Simulation summary

Q³ α-cristobalite SiO₂(101) surface (4.9 SiOH nm⁻²), band of the Si-O stretch of OH bonded to Si (2 modes per cell) at the reacting site after the step O-HfBr3* + NH3 → O-HfBr2(NH2)* + HBr (earlier: HfBr4 binds at O-H and loses Br as HBr), 1.6 nm² cell; rev-vdW-DF2 (remark: the product may have lower forms); ⟨d⟩ of the stretching bonds: 1.625 angstrom